Computed values

According to r2SCAN+rVV10, H2O adsorbed on a full inhibitor layer of pivalic acid (bound by tBuCOOH + OH* → C5H9O2* + H2O; 3.3 per nm²) on a-HfO2 (6.7 OH/nm²) (1.19 nm² surface unit cell) (remark: this method missed its lab check on layers' densities and losses; includes a rearrangement of the surface; one patch of a glass that a learned potential made) has an adsorption energy of the intact molecule, negative when bound of -0.97 eV.